PET-OMAD-S (machine-learned potential) run on zincblende ZnSe(110), 10.1 Å film finished: surface energy = 0.40 J/m² [observed: surface energy 0.6 J/m² ((110) face, fracture energy, fracture experiments)]
GGA-PBEsol run on ordered Sn₀.₂Ge₀.₈ in Cm finished: density of states within about 0.4 eV of the Fermi level = 0.063 states/eV per atom
r²SCAN run on hcp Au(0001), 12.2 Å film finished: computed band gap = 0.00 eV [observed: bulk Au (phase not stated): band gap 0 eV (a metal, no gap)]
SevenNet-l3i5+D3(BJ) (machine-learned potential) run on SnSi5C6 in P31m, neutral C-on-Si antisite (site 2 of 2), 36-atom cell, from the pure elements finished: defect formation energy = 3.65 eV